First-principles data

With LAK on r2SCAN geometries, we obtain for an O atom (bonded to 1 In and 2 Ga; 3.01 Å from the defect) at an O vacancy holding one H (charge +1; as H on metal; the missing O was bonded to 1 In, 1 Ga and 2 Zn; nearest metals Ga at 1.9 Å, Zn at 2.4 Å, Zn at 2.5 Å, In at 2.8 Å and Ga at 3.3 Å) in amorphous InGaZnO4 (cooled at 270 K/ps) (remark: such values missed their lab check; a learned potential made the glass) a ¹⁷O quadrupole coupling constant (C_Q) of 4.69 MHz.
With HSE06 on r2SCAN geometries, we obtain for an O atom (bonded to 2 Ga and 1 Zn; 3.63 Å from the defect) at an O vacancy holding two H (charge +2; as one H on metal and a hydroxyl; the missing O was bonded to 1 In and 2 Ga; nearest metals Ga at 1.6 Å, Ga at 2.0 Å, In at 2.6 Å, Ga at 3.2 Å and Ga at 3.3 Å) in amorphous indium gallium zinc oxide with an atomic ratio of In:Ga:Zn = 1:4:1 (remark: such values missed their lab check; a learned potential made the glass) a ¹⁷O quadrupole coupling constant (C_Q) of 5.45 MHz.